one V atom on free-standing pristine monolayer 1T-SnS2, where it lands by r²SCAN+rVV10 (remark: the spin state depends on the k-mesh) -> μ_V (Hirshfeld) 2.04 μB, net magnetic moment (spin) 3 μB
one V atom on free-standing monolayer 1T-ZrS2 with one S vacancy in the upper face, where it lands from above by r²SCAN+rVV10 (remark: the spin state depends on the k-mesh) -> μ_V (Hirshfeld) 2.73 μB, net magnetic moment (spin) 1 μB